Crystal & Space group & Case & Theory & Remark & Seebeck coefficient (1e+18 cm⁻³ doping, 900 K) [μV/K] & Seebeck coefficient (1e+19 cm⁻³ doping, 900 K) [μV/K] & Seebeck coefficient (1e+20 cm⁻³ doping, 900 K) [μV/K] & Seebeck coefficient (1e+21 cm⁻³ doping, 900 K) [μV/K] \\
\hline
NaHSO4 & P2_1/c & hole transport & HSE06 + spin-orbit coupling & The holes are so heavy that they may hop rather than move in bands, which the calculation assumes & 850 & 652 & 453 & 252 \\